First-principles data

[the study of a defect (r2SCAN, along one configuration coordinate)] CaAl2O4 (P21/c), As on O's site: defect luminescence FWHM at 300 K = 0.67 eV, Huang-Rhys factor of the defect = 16.4
[the study of a defect (r2SCAN+rVV10, along one configuration coordinate)] Ag₂HgGeTe₃S (Cm, No. 8), substitutional titanium on the silver site: defect luminescence FWHM at 300 K = 0.22 eV, Huang-Rhys factor of the defect = 9.3